DFT results

the gas-phase protolysis WO(OH)F3 + H2O → WO(OH)2F2 + HF / ωB97M-V//ωB97X-D3(BJ) (remark: this method missed its lab check on activation energies; the saddle lies below the separated products) / activation enthalpy at 298 K relative to the separated reactants on the singlet surface: 0.2 kJ/mol
the aqueous cleavage of the In-O bond of InF2(H2O)-OIn(OH)2(H2O) (a cluster model of In2O3) by HCl, 3 further explicit waters, etchant at 1 mol/L, its parts already together, a path on which the metal first binds the new group / r2SCAN-D4/SMD//B3LYP-D4 (remark: this method missed its lab check; the metal has fewer neighbors than in many solids, so may react far more easily than its film; the metal may hold too few waters; ωB97M-V's barriers on metals are below measured ones; forms with a further bridge, which can be much lower, were left out) / activation free energy at 25 °C (largest rise from the reactants or any earlier minimum): 34.7 kJ/mol / log10(k_Eyring/s⁻¹) per bond at 25 °C with 1 mol/L pre-associated etchant: 6.7
NiGa (Pm-3m), (111) surface, 16.6 Å slab, with a stepped cut in a cell of 4.07 × 7.05 Å, for the Ga atom 0.30 Å below the outermost atom / DFT (r2SCAN) / q_Bader: 0.25 e / closest Ga-Ni contact: 2.392 angstrom
gaseous CrO2(OiPr)2⁻, doublet, anion of: diisopropoxodioxochromium / ωB97X-D3(BJ) / lowest Hirshfeld spin population on one isopropoxo ligand: 0.04 / highest Hirshfeld spin population on one isopropoxo ligand: 0.05
amorphous Ga-Zn oxide (Ga:Zn = 5:1), O atom (bonded to 2 Ga and 1 Zn; 2.68 Å from the defect) at an O vacancy (charge 0; the missing O was bonded to 3 Ga; nearest metals Ga at 1.6 Å, Ga at 1.7 Å, Ga at 2.3 Å, Ga at 3.2 Å and Ga at 3.3 Å) / DFT (r2SCAN) (remark: not checked against measurements; a learned potential made the glass; includes a lasting rearrangement of the glass; with the core hole its sign may differ) / ΔE_B(O 1s, initial state) with respect to the pristine-film O average: 0.13 eV / initial-state contribution to the O 1s binding energy shift, referenced to the same atom with no defect present: 0.08 eV
amorphous indium zinc oxide with an atomic In:Zn ratio of 2:1, O atom (bonded to 1 In and 3 Zn; 1.97 Å from the defect) at interstitial H (charge +1; as a hydroxyl; nearest metals Zn at 2.4 Å, In at 2.5 Å, In at 2.6 Å, In at 2.7 Å and Zn at 2.8 Å) / HSE06 on r2SCAN geometries (remark: such values missed their lab check; a learned potential made the glass) / ¹⁷O quadrupole coupling constant (C_Q): -2.29 MHz
Ge dangling bond back-bonded to three Ge atoms near the HfO₂/Ge(001) interface, 0.7 Å into the Ge from interface 2, the lower (001) face of Ge against HfO2, total charge 0, reaction: Ge-H + H2O → Ge-OH + H2 / RPBE (remark: one path at one site in one model; may include a change elsewhere in the stack; not checked against measurements) / E_rel of the initial state (ref. charge-neutral passivated site alone and free H₂O): 0.75 eV / energy of the transition state with respect to a lone neutral passivated site and a free H₂O molecule: 1.81 eV / energy of the final configuration relative to an isolated uncharged passivated centre and one H₂O molecule in vacuum: 0.02 eV
diffusion of the pair of substitutional Si and a vacancy on Ta sites along the (10-13) twin boundary in WC-type TaN / DFT (r2SCAN) (remark: not checked against measurements; not relaxed in its magnetic state) / minimum migration barrier over directions, relative to the bulk value: -1.25 eV / migration barrier in the easiest direction minus the bulk's, plus the segregation energy: -4.62 eV